Computed values

r2SCAN+D3(BJ) predicts that C14H12Cl6Si2 (space group P-1, triclinic) (remark: doubtful: the cell isn't fully relaxed) has a hole effective mass (harmonic mean over directions) of 4.915 mₑ.

HSE06 hybrid DFT predicts that cesium tetrafluoroantimonate(III) (CsSbF4) (space group C2, monoclinic) (remark: doubtful) has a hole effective mass (harmonic mean over directions) of 3.829 mₑ.